DFT results

Task: estimate the GGA-PBEsol result for the (010) facet of tantalum vanadium tungsten silicide TaVWSi6 [Fmm2, orthorhombic] (11.9 Å thick).
Answer: calculated band gap 0.00 eV

Q: What does optPBE-vdW give for intermetallic MgCdTaPd9 [I4/mmm, tetragonal]?
A: The calculated band gap is 0.00 eV.

Q: What does r²SCAN+rVV10 give for the intermetallic MgNi2In4 (11-20) surface [R-3m, rhombohedral] (10.7 Å thick)?
A: The calculated band gap is 0.00 eV.

Q: What does GGA-PBEsol give for the intermetallic MgPd5Zn2 (100) surface [I4/mmm, tetragonal] (6.1 Å thick)?
A: The calculated band gap is 0.00 eV.

Task: estimate the HSE12s result for intermetallic HfZrW4 [F-43m, cubic].
Answer: calculated band gap 0.00 eV

Q: What does WC give for the (110) facet of strontium copper germanide Sr3Cu2Ge3 [Cmcm, orthorhombic] (7.9 Å thick)?
A: The calculated band gap is 0.00 eV.

Task: estimate the HISS result for the intermetallic Ni7Zn3 (010) surface [C2/m, monoclinic] (7.2 Å thick).
Answer: calculated band gap 0.00 eV

Task: estimate the HSE06+D3(BJ) result for a sheet of LuHCl [R-3m] (2 layers).
Answer: calculated band gap 0.00 eV

Q: What does HISS give for the (100) facet of molybdenum manganese boride MoMn2B4 [Immm, orthorhombic] (7.5 Å thick)?
A: The calculated band gap is 0.00 eV.

Task: estimate the r²SCAN result for the (11-20) facet of lanthanum iron oxide LaFeO3 [R-3c, rhombohedral] (10.9 Å thick).
Answer: calculated band gap 0.00 eV

Q: What does HSE06 give for PtGeS [Pca21]?
A: The calculated band gap is 1.45 eV.

Task: estimate the GGA-PBEsol result for Ti3Sn2N5 [C2/m].
Answer: calculated band gap 0.00 eV

Task: estimate the v2-sregTM result for the (11-20) facet of barium silver fluoride BaAgF6 [R-3m, rhombohedral] (7.5 Å thick).
Answer: calculated band gap 0.00 eV

Task: estimate the OFR2 result for the lithium silver oxide Li3AgO4 [Pmmm, orthorhombic].
Answer: calculated band gap 0.00 eV

Q: What does GGA-PBEsol give for InAlSb2 [P-4m2]?
A: The calculated band gap is 0.45 eV.

Task: estimate the vdW-DF3-opt1 result for the (11-20) facet of barium palladium germanide Ba2PdGe [R3m, rhombohedral] (9.0 Å thick).
Answer: calculated band gap 0.00 eV